We ran PET-OMat-S (machine-learned potential) on the W-Nb-Al compound WNbAl₆ (space group P4/mmm, tetragonal) and found that its wavenumber of the lowest-lying optical phonon at the Brillouin zone centre (negative if imaginary) is 114.4 cm^-1.

We ran PET-MAD-S 1.6+D3(BJ) (machine-learned potential) on rock-salt AgBr (space group Fm-3m) (+1% biaxial strain in the (111) plane, other dimensions held) and found that its wavenumber of the lowest-lying optical phonon at the Brillouin zone centre (negative if imaginary) is 78.51 cm^-1.

When GaAl2 (space group P-3m1) (-1.5% uniaxial strain along [0001]) is calculated with PBE, the wavenumber of the lowest-lying optical phonon at the Brillouin zone centre (negative if imaginary) is 66.89 cm^-1.

When the scandium copper indium oxide ScCu₂InO₄ (space group C2/m, monoclinic) is calculated with SevenNet-l3i5 (machine-learned potential), the wavenumber of the lowest-lying optical phonon at the Brillouin zone centre (negative if imaginary) is 57.37 cm^-1.

We ran PBE+rVV10L on Cs2PdC2 (space group P-3m1) (at 2 GPa) and found that its wavenumber of the lowest-lying optical phonon at the Brillouin zone centre (negative if imaginary) is 30.06 cm^-1.

We ran r2SCAN on a 2D slab of boron phosphide and found that its wavenumber of the lowest-lying optical phonon at the Brillouin zone centre (negative if imaginary) is 310.3 cm^-1.

When In₃GaTeSe₃ (space group P3m1, trigonal) (at 2 GPa) is calculated with PBE+D3(BJ), the wavenumber of the lowest-lying optical phonon at the Brillouin zone centre (negative if imaginary) is 24.01 cm^-1.

We ran MACE-MPA-0 (machine-learned potential) on Ge₂ZrNbO₆ (space group Amm2, orthorhombic) and found that its wavenumber of the lowest-lying optical phonon at the Brillouin zone centre (negative if imaginary) is 73.14 cm^-1.

We ran PET-OMat-S (machine-learned potential) on the Ru-Ir-Ga compound RuIrGa₂ (space group P4/mmm, tetragonal) and found that its wavenumber of the lowest-lying optical phonon at the Brillouin zone centre (negative if imaginary) is 81.16 cm^-1.

We ran PET-OMat-S (machine-learned potential) on the W-Nb compound WNb₂ (space group P3̄m1, trigonal) and found that its wavenumber of the lowest-lying optical phonon at the Brillouin zone centre (negative if imaginary) is 133.0 cm^-1.

We ran PBE+D3 on K₄HF₃ (space group P4/mmm, tetragonal) (remark: doubtful) and found that its wavenumber of the lowest-lying optical phonon at the Brillouin zone centre (negative if imaginary) is 73.25 cm^-1.

When the Ti-Ga compound TiGa₃ (space group Pm3̄m, cubic) is calculated with PET-OMat-S (machine-learned potential), the wavenumber of the lowest-lying optical phonon at the Brillouin zone centre (negative if imaginary) is 134.5 cm^-1.